DFT results

At the r²SCAN level, Ta2ReN2 [I4/mmm, #139] shows a formation energy of -1.00 eV/atom.
At the HSE level, PdTcF6 [P42nm, #102] shows a formation energy of -2.01 eV/atom.
According to r2SCAN+rVV10, Ti2Fe3Sb2 [R3m, #160] (nonmagnetic calculation) has a bulk modulus of 188 GPa.
At the r2SCAN+U level, Ba2Co2O5 [C2/c] shows a formation energy of -2.02 eV/atom.
At the PBE0 level, CaHfO3 [R3c, #161] shows a volume of 13.0 Å³/atom.
At the PBEsol+U+V level, FeCl3 [R-3c, #167] (element: Fe) shows a mean U by linear response of 5.55 eV, a mean V to the ligands by linear response of 0.46 eV and a d share of the valence-band top by PBEsol+U+V of 3 %.
According to GGA-PBE, CsAlSbCl7 [Cc] has a volume of 39.1 Å³/atom.
According to an optimally tuned hybrid (PBE-based), CaCdO2 [R-3m, #166] has a tuned share of exact exchange at short range of 22.6 % and a spread of the Wannier function that it's tuned on of 1.60 Å².
According to r2SCAN+rVV10, Hg2BrCl [P213, #198] has a density of 6.25 g/cm³, an energy above competing phases of 93 meV/atom and a cohesive energy of 1.59 eV/atom.
At the GGA-PBE level, Rb2Gd3AsS4 [R3m, #160] shows a calculated band gap of 0.54 eV.
At the HSE level, P2O5 [Fdd2, #43] shows a calculated least direct gap of 7.63 eV.
At the r2SCAN+U level, CoSnWO6 [P42nm, #102] shows a density of 7.39 g/cm³ and an energy above competing phases of 62 meV/atom.
According to HSE, Mg2MnH7 [Cmcm] has a calculated band gap of 3.84 eV.
At the HSE06+D3 level, BaSiOTeSe [P212121, #19] shows a calculated least direct gap of 3.39 eV, a density of 4.98 g/cm³ and an energy above competing phases of 58 meV/atom.
At the r2SCAN+rVV10 level, Tl3SrBr5 [P41, #76] shows a volume of 32.5 Å³/atom.
According to r²SCAN, KFe4Sb12 [Im-3] has a magnetic moment of 0.00 μB/atom.
At the HSE level, chalcopyrite CuAlSe2 [I-42d, #122] shows a calculated least direct gap of 2.28 eV. In the lab, CuAlSe2 (I-42d) shows a band gap of 2.67 eV (chalcopyrite, 298 K).
At the r²SCAN level, Na2PdTe [Cmcm, #63] shows a formation energy of -0.75 eV/atom.
At the r2SCAN+rVV10 level, MnFeO3(OH) [Pm] shows a magnetic moment of 0.29 μB/atom.
According to optB86b-vdW, NbI2Br3 [P63/mmc, #194] has a lattice energy of 101.7 kJ/mol.
According to GGA-PBEsol, Co3NSe [Fd-3m, #227] has a volume of 11.2 Å³/atom.
According to r²SCAN, LiAuF4 [C2/c, #15] has a density of 5.80 g/cm³ and a cohesive energy of 3.32 eV/atom.
According to GGA-PBE, hexagonal perovskite CsMgCl3 has a density of 2.90 g/cm³, an energy above competing phases of -30 meV/atom and a cohesive energy of 3.31 eV/atom. In the lab, it shows a density of 3.09 g/cm³ (hexagonal, CsNiCl3 type, single crystal, X-ray density).
According to GGA-PBE, LaB3O6 [R3, #146] (nonmagnetic calculation) has a bulk modulus of 155 GPa.
At the GGA-PBE level, TiCoB [Pnma] shows a bulk modulus of 230 GPa.
According to r²SCAN, Sc3Tl2 [Immm, #71] has a formation energy of -0.29 eV/atom.
At the PBE0 level, double perovskite K2LiInF6 shows a calculated band gap of 8.58 eV.
At the r²SCAN level, CaRu2 [Fd-3m, #227] shows a volume of 17.9 Å³/atom.
At the r²SCAN level, SmAu4In2 [I4/mmm] shows a volume of 20.5 Å³/atom.
According to r²SCAN, Nb2V4ZnAl [Pmmm, #47] has a largest atomic moment of 1.47 μB, a magnetisation of 0.00 T, a size of the spin polarisation at Fermi level of 0.0 % and a lead of parallel spins over the best other order of -54 meV per magnetic atom.
According to r²SCAN, CoFe2Se4 [P2/c, #13] has a magnetic moment of 0.00 μB/atom.
According to r²SCAN, YAl2Si2 [P4/mmm, #123] has a formation energy of -0.30 eV/atom.